Calculated properties

formula	symmetry	functional	ε″ (interband, 0.5 eV)	ε″ (interband, 0.75 eV)	ε″ (interband, 1 eV)	ε″ (interband, 1.25 eV)	ε″ (interband, 1.5 eV)	ε″ (interband, 2 eV)
cubic Au4Bi3Sb	Pm-3m, no. 221	r2SCAN+rVV10	71	21	13	21	26	27